DFT results

With RPBE//rev-vdW-DF2, we obtain for Si₂H₆ on Ru(0001) with 5.9 preadsorbed Cl atoms per nm² (slab area 1.02 × 10⁻¹⁴ cm² per cell) (remark: the same calculation in rev-vdW-DF2 missed its lab check on clean surfaces; an adsorbate has partly split; it may split as it lands) an adsorption energy (negative values indicate binding) of -1.25 eV.